Calculated properties

We ran r²SCAN+U on NaTlUCl6 (P-31c) and found that its computed smallest direct gap is 1.90 eV and its computed SOC-corrected band gap is 1.47 eV.